Calculated properties

formula; system; functional; remark; stable charge state q for any EF in the a-In3GaZn2O8 gap [e]
interstitial H near the interface of amorphous HfO2 on amorphous In3GaZn2O8; 7.0 Å into the amorphous In3GaZn2O8 from interface 2, bonded to 1 O at charge +1, bonded to 2 In at charge -1; HISS; "one site in one model; shallow levels aren't counted"; 1
H_i near the a-Al2O3/a-In3GaZn2O8 interface; 0.5 Å from interface 1 in a-In3GaZn2O8, bonded to 1 O for q = +1 and to 1 In + 1 Zn for q = -1; DFT-r2SCAN; "one site in one model; shallow levels aren't counted; its depth differs with its charge"; 1